{"formula": "Hf3PTe3 (0 1 0) surface", "sg": "P2_1/m, monoclinic", "case": "9.6 Å thick film", "xc": "DFT-HSE06", "WF [eV]": 4.14}
{"formula": "tantalum(IV) sulfide", "case": "nitrogen-on-sulfur substitution in a sheet, x_N = 4.17%", "xc": "r²SCAN+SOC", "WF [eV]": 5.30}
{"formula": "HfPt3Pd4", "sg": "Immm", "case": "(010) surface, 6.0 Å film", "xc": "rev-vdW-DF2", "WF [eV]": 5.15}
{"formula": "HfTiMnRh", "case": "(110) film, about 9 Å thick, with Cu for the outermost Mn", "xc": "DFT-HSE06", "WF [eV]": 4.11}